Simulation summary

| Formula | Space group | Theory | Result |
|---|---|---|---|
| H6VO3F3 | R3m | HSE06 hybrid DFT | theoretical VBM–CBM gap 3.75 eV |
| BaPbI | R-3m | r²SCAN+D3(BJ) | second-order elastic constant C44 9.04 GPa; polycrystalline Poisson's ratio ν (Hill average) 0.297 |